{"formula": "GaAl2CrVSiO12", "sg": "P-1", "case": "interstitial Cu", "xc": "r2SCAN meta-GGA", "remark": "may include the filling of a band", "single-atom copper binding energy in the host [eV]": 0.12}
{"formula": "LaHf2Ir2", "sg": "I4/mmm", "case": "(104) slab", "xc": "r2SCAN meta-GGA", "surface energy γ [J m⁻²]": 1.65}
{"formula": "Ta3Sb5O16", "sg": "P-1", "xc": "DFT (PBEsol)", "formation energy [eV/atom]": -2.06}
{"formula": "CsRbGdLuO4", "sg": "Pmma", "xc": "r2SCAN+rVV10", "formation energy [eV/atom]": -2.94}
{"formula": "MgZr12Al3", "sg": "P4/mmm", "xc": "r2SCAN meta-GGA", "average energy of a set of vacancies [eV]": 2.20}
{"formula": "ordered In0.25Al0.75S", "sg": "P6_3/mmc", "xc": "r2SCAN+rVV10", "atomic volume [Å^3/atom]": 23.1}
{"formula": "Pt3InSn5", "sg": "C2/c", "case": "(11-2) slab", "xc": "r2SCAN meta-GGA", "WF [eV]": 4.27}
{"formula": "NiAu30ZnTl16As4P28", "sg": "Pm", "xc": "r2SCAN meta-GGA", "formation energy [eV/atom]": -0.17}